| Formula | Symmetry | Case | Functional | Remark | Result |
|---|---|---|---|---|---|
| Cd2P2O7 (cadmium pyrophosphate) | P-1 | neutral vacant O site (site 1 of 7), 44-atom cell | HSE06 hybrid DFT | - | computed widest gap near the Fermi level 3.946 eV; computed gap between filled and empty levels 3.946 eV |
| Na4GaI5 | C2/m | (010)-oriented surface, 9.1 Å film | HSE06 hybrid DFT | - | computed band gap 3.79 eV |
| V5Se4 | I4/m | - | WC | - | density of states within about 0.4 eV of the Fermi level 0.778 states/eV per atom |
| NaO2Cl | C2/c | (100)-oriented surface, 8.7 Å film | r2SCAN meta-GGA | - | surface energy 0.25 J/m2 |
| Pb8Sn4S9BrSe2 | Cm | close pair | rVV10 | - | computed gap between filled and empty levels 0.000 eV |
| SnSiTe3 | P-1 | In atom occupying a Sn lattice site, 1 in 6 | HSE06 hybrid DFT | doubtful: it includes the strain energy of another functional's geometry | substitution energy 0.17 eV |
| YbMgSi | Pnma | Ag atom occupying a Mg lattice site, 1 in 8 | HSE06 hybrid DFT | - | density of states within about 0.4 eV of the Fermi level 0.313 states/eV per atom |
| Sn2Te2Se | - | sheet | DFT (PBEsol) | - | work function 4.84 eV |